Calculated properties

crystal, system, method, remark, transition level below conduction band (+1/0) [eV], transition level below conduction band (0/-1) [eV], transition level above valence band (+1/0) [eV], transition level above valence band (0/-1) [eV]
N on O's site in amorphous InGaZnO4 of low density (4.75 g/cm³), "at an O site originally bonded to Ga at 1.86 Å, Zn at 1.96 Å, Zn at 2.00 Å, Zn at 2.07 Å", HISS, "a learned potential made the glass; not checked against measurements, and a related check on crystals missed; a single hole may be bound too weakly; one site in one model", 1.84, 1.46, 1.20, 1.58